* lone Sb ad-atom on Zn(0001): r2SCAN+rVV10 d_min(adatom–Zn) at the saddle point of the lowest-energy hopping path 2.62 Å, vertical distance above the clean surface's outermost atom at the saddle of the minimum-barrier hop 2.18 Å, net Bader charge at the saddle point of the lowest-energy hopping path -0.24 e, magnitude of the adatom's Hirshfeld magnetic moment (spin only) at the easiest hop's transition state 0.00 Bohr magnetons